First-principles data

Formula; Case; Theory; Remark; Net s spin on the atom (in its PAW sphere) [electrons]
InGaZnO4 (amorphous, low density, 4.75 g/cm³); "H atom (neighbours In at 1.85 Å (which has 4 O); nearest O at 2.55 and 2.62 Å) with the most spin in its sphere at interstitial H (charge 0; as H on metal; nearest metals In at 1.8 Å, Ga at 3.0 Å, Ga at 3.6 Å, Zn at 3.6 Å and Zn at 4.3 Å)"; r²SCAN; "a learned potential made the glass; the structure isn't a minimum in HSE06; this form is never the stable one in HSE06"; 0.226